crystal & symmetry & case & functional & result \\
\hline
tetragonal O8 Si1 Sn6 & I-4m2 & substitutional titanium impurity at the tin site, 1-in-12 replacement & r²SCAN & lattice constant c 10.64 Å; mean distance from the doped site to its 2 nearest neighbours 1.865 Å; change in volume per atom -1.995 % \\
delta-tungsten mononitride & - & substitutional fluorine impurity at the nitrogen site, with 25% fluorine & r²SCAN & lattice constant c 2.925 Å; change in volume per atom 7.543 % \\